Computed values

## PSG with a 1:8 P:Si atomic ratio (modeled as Si₃₂P₄O₇₄), reaction P=O + HF → P(F)-OH of one molecule with one P=O bond, at one 1.45 Å bond picked for a low transition state, with the attacked P bonded to 4 O, and the double bond's O to 1 P, in the product
r2SCAN+rVV10 results
remark: the glass is a bond-switching model
distance from the attacked P to the double bond's O: 1.59 Å
d(P–F) between the attacked atom and the F from the molecule: 1.71 angstrom
distance between the attacking molecule's fluorine and the transferring hydrogen: 2.02 angstrom
distance from the double bond's O to the transferred H: 0.97 Å

## borophosphosilicate glass with three B and two P to 14 Si (modelled as Si28B6P4O75), reaction P=O + NH3 → P(NH2)-OH of one molecule with one P=O bond, at one 1.45 Å bond picked for a low transition state, with the attacked P bonded to O at 1.45, O at 1.56, O at 1.57 and O at 1.58 Å, and the double bond's O to P at 1.45 Å, the 1st of 2 such, with the molecule beside it, before it reacts
r2SCAN+rVV10 results
remark: the glass is a bond-switching model
distance from the attacked P to the double bond's O: 1.45 Å
d(P–N) between the attacked atom and the N from the molecule: 3.67 angstrom
distance between the attacking molecule's nitrogen and the transferring hydrogen: 1.02 angstrom
distance from the double bond's O to the transferred H: 3.91 Å